{"formula": "an adlayer of atomic F on Ni/Si-terminated NiSi(010) (axes b < a < c)", "case": "1.16 nm² cell", "xc": "rev-vdW-DF2", "remark": "the surface itself rearranges; at best metastable in rev-vdW-DF2; may be far too high, as forms that rebuild the surface were set aside", "work function at a coverage of 13.9 per nm² [eV]": 6.53, "average Bader charge per adsorbate at a coverage of 13.9 nm⁻² [e]": -0.84, "work function at a coverage of 14.7 per nm² [eV]": 6.55, "average Bader charge per adsorbate at a coverage of 14.7 nm⁻² [e]": -0.81}
{"formula": "an adlayer of CoCp on Co/Si-terminated CoSi2(110)", "case": "1.21 nm² cell", "xc": "rev-vdW-DF2", "work function at a coverage of 0.8 per nm² [eV]": 4.39, "average Bader charge per adsorbate at a coverage of 0.8 nm⁻² [e]": -0.74, "work function at a coverage of 1.6 per nm² [eV]": 4.24, "average Bader charge per adsorbate at a coverage of 1.6 nm⁻² [e]": -0.17, "work function at a coverage of 2.5 per nm² [eV]": 3.89, "average Bader charge per adsorbate at a coverage of 2.5 nm⁻² [e]": -0.36}